We ran r2SCAN on a Si dangling bond (backed by three Si, a model of the Pb1 centre) with added Br near the interface of Si<sub>4</sub>O<sub>5</sub>N<sub>2</sub> on Si(001) (1.1 Å into the Si from interface 2) (remark: one site in one model; the site was built around H, so may be tight; a lower structure may be missing; not checked against measurements) and found that its energy of passivation with Br<sub>2</sub> molecules as the source or sink of atoms (E<sub>F</sub> midway between the Si VBM and CBM, negative if exothermic) is -0.45 eV and its reaction energy for passivation by HBr with release of 1/2 H<sub>2</sub> (E<sub>F</sub> at Si mid-gap, negative = exothermic) is 0.08 eV.